Crystal & Space group & Theory & Total magnetic moment per atom [μ_B/atom] \\
\hline
MgScAl$_3$SiN$_6$ & P2$_1$, no. 4 & r²SCAN & 0.00 \\
Rh$_4$Sn$_7$ & I4mm, no. 107 & r²SCAN & 0.00 \\
HfTiCH$_2$ & P3m1, no. 156 & r²SCAN & 0.00 \\
PbBr$_2$ & I4$_1$/amd, no. 141 & r²SCAN & 0.00 \\
YbSnSb & Cmcm & BEEF-vdW & 0.00 \\
Ac$_2$BiPo & P4/mmm, no. 123 & r²SCAN & 0.00 \\
Na$_3$Hg$_2$ & P4$_2$/mnm, no. 136 & r²SCAN & 0.00 \\
ScGaP$_2$ & R3m, no. 160 & r²SCAN & 0.00 \\